TiAlS3 (Cm) | r2SCAN+rVV10 (remark: the magnetic order is undecided) | total magnetic moment per atom 0.01 μB/atom
Be2PdSc (Fm-3m) | r²SCAN | total magnetic moment per atom 0.00 μB/atom